DFT-PBEsol gives Zn7Cu (Fmmm) (-3% biaxial strain in the (010) plane) (remark: doubtful) an energy relative to the unstrained cell of 11.19 meV/atom. DFT-HSE06 gives Pt (R-3m) (under biaxial strain of +2% in the (0001) plane) (remark: doubtful) an energy relative to the unstrained cell of 14.54 meV/atom. DFT-r2SCAN predicts that CuAuInAlTe4 (I-4) (under biaxial strain of +0.8% in the (110) plane) has an energy relative to the unstrained cell of 1.111 meV/atom and a mean in-plane stress, positive in tension of 0.732 GPa. PET-OMat-S+D3(BJ) (machine-learned potential) gives KC2N2I (C2/m) (+2% uniaxial strain parallel to [010]) an energy relative to the unstrained cell of 0.301 meV/atom and a uniaxial stress, positive in tension of 0.149 GPa. SevenNet-l3i5+D3(BJ) (machine-learned potential) predicts that C12H8O4S4 (C2221) (under biaxial strain of +2.4% in the (001) plane) has an energy relative to the unstrained cell of 1.619 meV/atom and a mean in-plane stress, positive in tension of 0.852 GPa. DFT-r2SCAN gives Nb2Ru3Sn2 (R3m) (+0.75% shear, axes [1-100] and [11-20]) an energy relative to the unstrained cell of 0.273 meV/atom and a shear stress of 0.691 GPa. rev-vdW-DF2 gives MgIn2S4 (P63mc) (+0.5% uniaxial strain parallel to [1-100]) an energy relative to the unstrained cell of 0.092 meV/atom and a uniaxial stress, positive in tension of 0.254 GPa. DFT-PBEsol gives CrCo3S4 (P-43m) (+2% biaxial strain parallel to (001), zero out-of-plane strain) an energy relative to the unstrained cell of 6.773 meV/atom and a mean in-plane stress, positive in tension of 3.401 GPa. DFT-PBEsol gives WAlO4 (C2/m) (under biaxial strain of +2.4% in the (001) plane) an energy relative to the unstrained cell of 13.81 meV/atom and a mean in-plane stress, positive in tension of 9.424 GPa. MACE-MPA-0 (machine-learned potential) gives Cs2RbAsF6 (Fm-3m) (under biaxial strain of -2.4% in the (110) plane) an energy relative to the unstrained cell of 4.146 meV/atom and a mean in-plane stress, positive in tension of -1.303 GPa. PET-OMat-S (machine-learned potential) gives Ti2TaVN2 (P4mm) (under biaxial strain of -0.5% in the (100) plane) an energy relative to the unstrained cell of 0.623 meV/atom and a mean in-plane stress, positive in tension of -1.702 GPa. DFT-r2SCAN gives Mo8Cr (I4/mmm) (+2% biaxial strain parallel to (001), zero out-of-plane strain) (remark: doubtful) an energy relative to the unstrained cell of 23.67 meV/atom. PET-OMAD-S (machine-learned potential) gives TaMo3 (Immm) (+2% uniaxial strain parallel to [001]) an energy relative to the unstrained cell of 3.913 meV/atom and a uniaxial stress, positive in tension of 4.031 GPa. MEAM (force field) predicts that TiAl2 (Cmmm) (+6.75% shear, axes [001] and [010]) has an energy relative to the unstrained cell of 16.63 meV/atom and a shear stress of 4.818 GPa. EAM (force field) gives Ti4TaAl5 (P4/mmm) (+1.6% biaxial strain in the (001) plane) an energy relative to the unstrained cell of 2.876 meV/atom and a mean in-plane stress, positive in tension of 1.579 GPa. SevenNet-0+D3(BJ) (machine-learned potential) gives Cd5OTe4 (I-4m2) (under uniaxial strain of -3.6% in the [001] direction, other dimensions fixed) (remark: doubtful: it relaxed to a cell whose proportions differ from the given one's by over 8%) an energy relative to the unstrained cell of 6.599 meV/atom and a uniaxial stress, positive in tension of -1.942 GPa. PET-OMAD-S (machine-learned potential) predicts that V4TiC5 (R-3m) (under biaxial strain of -2% in the (0001) plane) has an energy relative to the unstrained cell of 11.88 meV/atom and a mean in-plane stress, positive in tension of -10.90 GPa. CHGNet 0.3.0 (machine-learned potential) gives CoRh3Bi4P4 (P1) (under biaxial strain of -1% in the (100) plane) an energy relative to the unstrained cell of 0.870 meV/atom and a mean in-plane stress, positive in tension of -0.695 GPa. DFT-r2SCAN gives CoIn8 (P-62m) (under biaxial strain of -1.5% in the (0001) plane) (remark: doubtful) an energy relative to the unstrained cell of 2.986 meV/atom. r²SCAN+SOC gives L10 AuCu (under biaxial strain of -4.5% in the (100) plane) (remark: doubtful) an energy relative to the unstrained cell of 13.14 meV/atom. MACE-MPA-0 (machine-learned potential) gives Eu3SnZnTe5 (R3m) (under biaxial strain of +1.5% in the (0001) plane) an energy relative to the unstrained cell of 2.530 meV/atom and a mean in-plane stress, positive in tension of 0.819 GPa. MACE-MPA-0 (machine-learned potential) predicts that rhombohedral BiAlO3 (under biaxial strain of -1% in the (10-10) plane) has an energy relative to the unstrained cell of 1.500 meV/atom and a mean in-plane stress, positive in tension of -2.117 GPa. PET-OMAD-S (machine-learned potential) gives TiRuAl5 (P4/mmm) (under biaxial strain of -2% in the (001) plane) an energy relative to the unstrained cell of 7.488 meV/atom and a mean in-plane stress, positive in tension of -3.915 GPa. EAM (force field) gives CoPtCu5 (R3m) (under biaxial strain of -1.2% in the (0001) plane) an energy relative to the unstrained cell of 3.049 meV/atom and a mean in-plane stress, positive in tension of -3.545 GPa. DFT-PBEsol predicts that LaOsAl4 (Pmma) (under biaxial strain of -1.2% in the (010) plane) (remark: doubtful) has an energy relative to the unstrained cell of 3.120 meV/atom. DFT-PBEsol predicts that Cs2NaYbCl6 (Fm-3m) (under biaxial strain of +1.2% in the (001) plane) (remark: 4f levels left out) has an energy relative to the unstrained cell of 0.992 meV/atom and a mean in-plane stress, positive in tension of 0.541 GPa. r²SCAN+rVV10 predicts that Nb2SnReSe8 (Cm) (+1.5% uniaxial strain parallel to [010]) has an energy relative to the unstrained cell of 1.634 meV/atom and a uniaxial stress, positive in tension of 1.548 GPa. LAK gives B2 PdAl (Pm-3m) (under biaxial strain of +1.6% in the (001) plane) (remark: doubtful: the k-mesh, or the interpolation on it, may be too coarse) an energy relative to the unstrained cell of 1.492 meV/atom and a mean in-plane stress, positive in tension of 1.612 GPa. PET-OMat-S (machine-learned potential) gives HgSb2SeSCl2 (Cm) (+2% biaxial strain parallel to (100), zero out-of-plane strain) (remark: doubtful: it relaxed to a cell whose proportions differ from the given one's by over 8%) an energy relative to the unstrained cell of 2.154 meV/atom and a mean in-plane stress, positive in tension of 0.510 GPa. PET-OMAD-S (machine-learned potential) predicts that WAs (Cmcm) (under biaxial strain of +1.5% in the (001) plane) has an energy relative to the unstrained cell of 6.180 meV/atom and a mean in-plane stress, positive in tension of 3.839 GPa. rev-vdW-DF2 predicts that In3GaSe3S (Cm) (under biaxial strain of +1% in the (100) plane) has an energy relative to the unstrained cell of 1.327 meV/atom and a mean in-plane stress, positive in tension of 0.782 GPa. SevenNet-l3i5 (machine-learned potential) predicts that Ag5Au2 (I4/mmm) (under biaxial strain of -1% in the (100) plane) has an energy relative to the unstrained cell of 1.219 meV/atom and a mean in-plane stress, positive in tension of -1.072 GPa.